{"formula": "YPt2Al", "sg": "R-3m", "case": "neutral Al-on-Pt antisite, 32-atom cell, from the pure elements", "xc": "rev-vdW-DF2", "remark": "doubtful: it includes the strain energy of another functional's geometry", "ΔEf [eV]": 0.9}
{"formula": "ordered InAs0.2Sb0.8", "sg": "Cm, No. 8", "case": "point defect V_In[0] (site 2 of 5), 30-atom supercell, elemental reference states", "xc": "r²SCAN", "remark": "doubtful", "ΔEf [eV]": 2.8}
{"formula": "AgIrRu6", "sg": "P4/mmm, No. 123", "case": "point defect V_Ag[0], 32-atom supercell, elemental reference states", "xc": "r²SCAN+D3(BJ)-ATM", "ΔEf [eV]": 1.4}
{"formula": "C4NbTi2W", "sg": "R-3m, No. 166", "case": "point defect V_W[0], 32-atom supercell, elemental reference states", "xc": "rev-vdW-DF2", "remark": "doubtful: it includes the strain energy of another functional's geometry", "ΔEf [eV]": 3.9}